We ran DFT (LDA) on BaAl2SnO6 (space group P4/mmm) (at 4 GPa) and found that its mean density of states in a window of roughly ±0.2 eV centred on EF is 0.211 states/eV per atom.